Computed values

At the SevenNet-0 (machine-learned potential) level, K2Ni4Te3Se (Amm2) shows a bulk modulus B of 25 GPa.
According to SevenNet-l3i5 (machine-learned potential), TaRh2Al (I4/mmm) has a bulk modulus B of 218 GPa.
At the SevenNet-l3i5 (machine-learned potential) level, Fe9Al2Ga (P-3m1) shows a bulk modulus B of 189 GPa.
At the PET-OMat-S (machine-learned potential) level, In3Ga2Te5 (I4/mmm) shows a bulk modulus B of 39 GPa.
At the r²SCAN level, Rh2CoAl3 (P4/mmm) shows a bulk modulus B of 203 GPa.
According to EAM (force field), Ti7Co6 (R-3m) (remark: doubtful: it relaxed to a cell whose proportions differ from the given one's by over 8%) has a bulk modulus B of 139 GPa.
At the PET-OMAD-S+D3(BJ) (machine-learned potential) level, InSbSe (Pm) shows a bulk modulus B of 25 GPa.
According to PET-OMat-S (machine-learned potential), MnCo2Ga3 (P4/mmm) has a bulk modulus B of 143 GPa.
According to EAM (force field), TaW6 (R-3) has a bulk modulus B of 292 GPa.
According to PET-OMAD-S (machine-learned potential), Ca4BiTe2Br (I4/mmm) has a bulk modulus B of 37 GPa.
According to SevenNet-l3i5 (machine-learned potential), Cs3K2NaAs2 (C2/m) has a bulk modulus B of 16 GPa.
At the EAM (force field) level, TaW4Mo (P21/m) shows a bulk modulus B of 276 GPa.
According to PBEsol, Cs3RbNa2As2 (P3m1) has a bulk modulus B of 12 GPa.
At the MACE-MPA-0 (machine-learned potential) level, ScMo2Al4 (I4/mmm) shows a bulk modulus B of 123 GPa.
At the PBEsol level, NiCu2Sn4 (C2/m) shows a bulk modulus B of 94 GPa.
At the PET-OMat-S (machine-learned potential) level, BaCaZnIn (F-43m) shows a bulk modulus B of 27 GPa.